YCoRhSi2 in I-4m2 by DFT-r2SCAN → electrons per atom (filled shells, Y 4d) 2.2, band centre from the Fermi level (filled shells, Y 4d) -2.99 eV, electrons per atom (filled shells, Co 3d) 8.0, band centre from the Fermi level (filled shells, Co 3d) -1.95 eV, electrons per atom (filled shells, Rh 4d) 8.4, band centre from the Fermi level (filled shells, Rh 4d) -3.71 eV
Hf3PdC in Cmcm by DFT-r2SCAN → mean Bader basin volume (Hf) 15.0 Å³, mean Bader basin volume (Pd) 25.7 Å³, mean Bader basin volume (C) 14.3 Å³
Ti4V9Al11 in Cmmm by DFT-r2SCAN → largest spin moment within a sphere 1.64 μB, best other order less best altermagnet -93 meV per magnetic atom
Ni3Ir in Imm2 by DFT-r2SCAN → net moment 0.65 μB per atom
magnesium scandium selenide in I-42d by DFT-r2SCAN → energy of formation -1.76 eV per atom
Hf4Fe3Cu in P4/mmm by DFT-r2SCAN → mean Bader charge (Hf) 1.28 e, mean Bader charge (Fe) -1.30 e, mean Bader charge (Cu) -1.19 e
ScSn2 in Cmmm by DFT-r2SCAN → states at Fermi level with spin-orbit coupling 0.39 per eV per atom
Na2USiO6 in P42/m by r2SCAN shifted to the HSE06 gap → onset of direct absorption at 1 per μm 4.26 eV, computed onset above band gap 0.08 eV, onset of direct absorption at 10 per μm 5.01 eV, direct absorption at 589 nm 0.00 per μm, efficiency of an ideal solar cell 0.5 μm thick by direct absorption 0.0 %